First-principles data

- alpha-Al2O3, Ni at an interstitial site, charge -1, spin 1/2, about C1 symmetry, nucleus: O with 4 Al at 1.81 to 2.01 Å and 1 Ni at 2.22 Å, 2.22 Å from the atom with the most spin: HSE (remark: this charge is never the stable one) isotropic hyperfine interaction with the oxygen-17 nucleus -206 MHz, ¹⁷O anisotropic hfi parameter (A∥ − a)/2 -10.8 MHz, ¹⁷O quadrupole coupling constant 1.29 MHz, η 0.88, spin density integrated over the atom's Voronoi cell 0.088 electrons, PAW-sphere s spin population of the atom 0.021 electrons
- monoclinic ZrO2 (No. 14), pair made of a Ga atom occupying a Zr lattice site and F at an interstitial site, charge -1, spin 1/2, about C1 symmetry, nucleus: O with 3 Zr at 2.05 to 2.11 Å, 4.59 Å from the atom with the most spin: HSE (remark: this charge is never the stable one) isotropic hyperfine interaction with the oxygen-17 nucleus -4.24 MHz, ¹⁷O anisotropic hfi parameter (A∥ − a)/2 -2.90 MHz, ¹⁷O quadrupole coupling constant -0.81 MHz, η 0.28, spin density integrated over the atom's Voronoi cell 0.016 electrons, PAW-sphere s spin population of the atom 0.001 electrons
- hexagonal La2O3 (No. 164), Mn atom occupying a La lattice site, charge +2, spin 1, about C3v symmetry, nucleus: O with 1 Mn at 1.73 Å and 3 La at 2.46 Å, 1.73 Å from the atom with the most spin: DD-PBE0 on HSE06 geometries isotropic hyperfine interaction with the oxygen-17 nucleus -3.63 MHz, ¹⁷O anisotropic hfi parameter (A∥ − a)/2 7.56 MHz, ¹⁷O quadrupole coupling constant -6.40 MHz, spin density integrated over the atom's Voronoi cell 0.053 electrons
- monoclinic Ga2O3, pair made of a N atom occupying an O lattice site and a Zn atom occupying a Ga lattice site, charge +2, spin 1, on the Ga site with 4 O at a mean 1.84 Å and the O site with 3 Ga at a mean 1.91 Å, about C1 symmetry, nucleus: O with 3 Ga at 1.85 to 1.94 Å, 2.68 Å from the atom with the most spin: DD-PBE0 on HSE06 geometries (remark: the ground state is unsure) isotropic hyperfine interaction with the oxygen-17 nucleus -4.16 MHz, ¹⁷O anisotropic hfi parameter (A∥ − a)/2 -2.55 MHz, ¹⁷O quadrupole coupling constant 5.52 MHz, spin density integrated over the atom's Voronoi cell 0.029 electrons
- HfZrO4 (No. 7), pair made of a F atom occupying an O lattice site and a Ti atom occupying a Hf lattice site, polar orthorhombic phase, Hf and Zr in alternate (001) planes, charge 0, spin 1/2, on the O site with 2 Hf and 1 Zr at a mean 2.11 Å, about C1 symmetry, nucleus: O with 1 Ti at 2.10 Å, 2 Zr at 2.12 to 2.25 Å and 1 Hf at 2.21 Å, 2.1 Å from the atom with the most spin: DD-PBE0 on HSE06 geometries isotropic hyperfine interaction with the oxygen-17 nucleus 2.63 MHz, ¹⁷O anisotropic hfi parameter (A∥ − a)/2 -2.21 MHz, ¹⁷O quadrupole coupling constant -0.83 MHz, spin density integrated over the atom's Voronoi cell 0.017 electrons
- B1 MgO, pair made of a B atom occupying a Mg lattice site and a Li atom occupying a Mg lattice site, charge +1, spin 1/2, about Cs symmetry, nucleus: O with 6 Mg at 2.08 to 2.14 Å, 2.89 Å from the atom with the most spin, mean of 2 alike: DD-PBE0 on HSE06 geometries (remark: HSE06, which gave the structure, may spread the hole too far) isotropic hyperfine interaction with the oxygen-17 nucleus -3.30 MHz, ¹⁷O anisotropic hfi parameter (A∥ − a)/2 -5.36 MHz, ¹⁷O quadrupole coupling constant -0.69 MHz, spin density integrated over the atom's Voronoi cell 0.029 electrons
- HfSiO4 (No. 141), pair made of a B atom occupying a Si lattice site and an O vacancy defect, charge +2, spin 1/2, about Cs symmetry, nucleus: O with 1 Si at 1.63 Å and 2 Hf at 2.09 to 2.40 Å, 2.57 Å from the atom with the most spin, mean of 2 alike: PBEsol on HSE06 geometries isotropic hyperfine interaction with the oxygen-17 nucleus -8.43 MHz, ¹⁷O anisotropic hfi parameter (A∥ − a)/2 -12.9 MHz, ¹⁷O quadrupole coupling constant 2.92 MHz, spin density integrated over the atom's Voronoi cell 0.080 electrons
- cubic Y2O3, Ca atom occupying an Y lattice site, charge 0, spin 1/2, on the Y site with 6 O at a mean 2.28 Å, about C1 symmetry, nucleus: O with 4 Y at 2.22 to 2.37 Å, 2.99 Å from the atom with the most spin: HSE (remark: a lower, rearranged state exists) isotropic hyperfine interaction with the oxygen-17 nucleus -6.22 MHz, ¹⁷O anisotropic hfi parameter (A∥ − a)/2 -6.52 MHz, ¹⁷O quadrupole coupling constant 0.96 MHz, η 0.40, spin density integrated over the atom's Voronoi cell 0.036 electrons, PAW-sphere s spin population of the atom 0.001 electrons